Computed values

compound, system, functional, remark, binding energy (positive if bound) relative to interstitial H 4.3 Å into the amorphous Si3N4 (Fermi level at the VBM of Si) [eV], binding energy (positive if bound) relative to interstitial H 4.3 Å into the amorphous Si3N4 (Fermi level at mid-gap of Si) [eV], binding energy (positive if bound) relative to interstitial H 4.3 Å into the amorphous Si3N4 (Fermi level at the CBM of Si) [eV]
"dangling bond on nitrogen bridging two silicon atoms, with hydrogen introduced, near the interface of a Si3N4 film on (001)-oriented Si", 0.6 Å from interface 2 on the amorphous Si3N4 side, r²SCAN, one site in one model; a lower structure may be missing; not checked against measurements, 1.12, 1.12, 1.00